Computed values

## rhombohedral CaCO₃ (0001) grown on cubic BAs (110)
r2SCAN+rVV10 with HSE06 band edges results
valence band offset (CaCO₃ relative to BAs): -3.23 eV
conduction band offset (CaCO₃ relative to BAs): 2.14 eV

## orthorhombic BaSi₂O₅ (100) grown on rhombohedral ScBO₃ (101̄4)
r2SCAN+rVV10 with HSE06 band edges results
valence band offset (BaSi₂O₅ relative to ScBO₃): -1.36 eV
conduction band offset (BaSi₂O₅ relative to ScBO₃): -1.00 eV

## monoclinic Ta₂O₅ (110) grown on tetragonal TaBO₄ (110)
r2SCAN+rVV10 with HSE06 band edges results
valence band offset (Ta₂O₅ relative to TaBO₄): 2.08 eV
conduction band offset (Ta₂O₅ relative to TaBO₄): 1.47 eV

## trigonal Mg₃Sb₂ (0001) grown on cubic GaP (111)B
r2SCAN+rVV10 with HSE06 band edges results
valence band offset (Mg₃Sb₂ relative to GaP): 0.27 eV
conduction band offset (Mg₃Sb₂ relative to GaP): -1.42 eV

## cubic K₂Pt (111) grown on trigonal Rb₂PtC₂ (112̄0)
r2SCAN+rVV10 with HSE06 band edges results
valence band offset (K₂Pt relative to Rb₂PtC₂): -0.21 eV
conduction band offset (K₂Pt relative to Rb₂PtC₂): 0.13 eV

## cubic PbTe (100) grown on tetragonal Rb₂CaH₄ (001)
r2SCAN+rVV10 with HSE06 band edges results
valence band offset (PbTe relative to Rb₂CaH₄): 1.84 eV

## P4/nmm TmOI(001) on P4/nmm BaHfN2(001)
r2SCAN+rVV10 with HSE06 band edges results
remark: 4f levels left out
valence band offset (TmOI relative to BaHfN₂): -3.20 eV
conduction band offset (TmOI relative to BaHfN₂): -1.33 eV

## orthorhombic Ba₂ZnSb₂ (110) grown on trigonal La₂O₃ (0001)
r2SCAN+rVV10 with HSE06 band edges results
valence band offset (Ba₂ZnSb₂ relative to La₂O₃): 3.28 eV
conduction band offset (Ba₂ZnSb₂ relative to La₂O₃): -1.38 eV